DFT results

Compound & Symmetry & Theory & Computed VBM–CBM gap [eV] \\
\hline
NaAu3Co4O8 & Imm2, no. 44 & DSH & 1.7 \\